Computed values

According to AK13, Cs₂SCl₆ in Fm3̄m, #225 has a mh* (harmonic average over directions) of 4.441 m₀.

At the WC level, Ba3STe2 in I4/mmm shows a mh* (harmonic average over directions) of 0.389 m₀.

According to TASK, ordered Cd₀.₂₅Zn₀.₇₅Se₀.₇₅Te₀.₂₅ in Cm, #8 (remark: doubtful) has a mh* (harmonic average over directions) of 0.409 m₀.

At the r²SCAN level, RaSnCl₆ in R3̄, #148 shows a mh* (harmonic average over directions) of 2.067 m₀ and a max. Γ phonon freq. (computed cell) of 310.5 cm^-1.

At the HISS level, Al₄PN₃ in Pm3̄m, #221 shows a mh* (harmonic average over directions) of 0.428 m₀, a GH of 176.6 GPa, an isotropic Young's modulus in the Voigt–Reuss–Hill (VRH) scheme of 416.4 GPa, a max. Γ phonon freq. (computed cell) of 734.1 cm^-1, a VRH Poisson's ratio of 0.179 and an isotropic aggregate VP of 11.05 km s⁻¹.

According to r2SCAN+D3(BJ), TiSe₂Br₂ in C2/m, #12 has a mh* (harmonic average over directions) of 1.971 m₀.

At the TASK level, Li₂RbPSeS₃ in Cm, #8 shows a mh* (harmonic average over directions) of 1.730 m₀.

According to GGA-PBEsol, Cd2Pb2SnS5 in R3m has a mh* (harmonic average over directions) of 0.468 m₀, a GH of 27.00 GPa, an isotropic Young's modulus in the Voigt–Reuss–Hill (VRH) scheme of 71.66 GPa, a C11 of 103.2 GPa and a C12 of 52.31 GPa.

According to r²SCAN, ScKTe₂ in R3m, #160 has a mh* (harmonic average over directions) of 0.360 m₀.

At the r2SCAN+D4 level, InSiS₃ in P3̄1m, #162 shows a mh* (harmonic average over directions) of 1.850 m₀.

According to SG4, NiSe₆Br₂ in P1̄, #2 has a mh* (harmonic average over directions) of 1.405 m₀.

According to MN15-L, ZrIrBi in F4̄3m, #216 has a mh* (harmonic average over directions) of 0.240 m₀.

At the r2SCAN+D3(BJ) level, GaAl3P3Sb in R3m shows a mh* (harmonic average over directions) of 0.279 m₀.

According to GGA-PBEsol, K₅AuCl₄ in C2/m, #12 has a mh* (harmonic average over directions) of 2.000 m₀, a GH of 8.87 GPa, an isotropic Young's modulus in the Voigt–Reuss–Hill (VRH) scheme of 22.64 GPa, a VRH Poisson's ratio of 0.276 and an isotropic aggregate VP of 3.194 km s⁻¹.

At the revTPSS level, ordered AuBS₀.₅TeSe₀.₅ in C2, #5 (remark: doubtful) shows a mh* (harmonic average over directions) of 0.450 m₀.

At the GLLB-SC level, ordered Cd₀.₅Hg₀.₂₅Zn₀.₂₅S in Pmm2, #25 shows a mh* (harmonic average over directions) of 0.382 m₀.

At the r²SCAN level, ScSeCl in F-43m shows a mh* (harmonic average over directions) of 0.553 m₀ and a median photon energy of the optical transitions of 4.185 eV.

At the AM05 level, ordered Cs₀.₅Rb₀.₅LiHgSe₂ in Cmm2, #35 (remark: doubtful) shows a mh* (harmonic average over directions) of 1.316 m₀.

At the r2SCAN+SOC level, ordered Cs₁.₅Rb₀.₅LiP in Pm, #6 (remark: doubtful) shows a mh* (harmonic average over directions) of 1.763 m₀.

According to MS2, FrRb₂Ag₃P₂ in R3̄m, #166 has a mh* (harmonic average over directions) of 0.597 m₀.

At the r2SCAN-L level, ordered Mg₀.₅Hg₀.₅S in C2/m, #12 (remark: doubtful) shows a mh* (harmonic average over directions) of 0.760 m₀.

At the GGA-PBEsol level, Ba₂PbSiSe₆ in C2, #5 (remark: doubtful: the gap is so narrow that the bands may be inverted) shows a mh* (harmonic average over directions) of 0.857 m₀.

According to LDA, CaMgSn₂O₆ in R3, #146 (remark: doubtful) has a mh* (harmonic average over directions) of 3.076 m₀.

At the r²SCAN level, Ag₂AlBS₄ in I4̄, #82 shows a mh* (harmonic average over directions) of 0.914 m₀.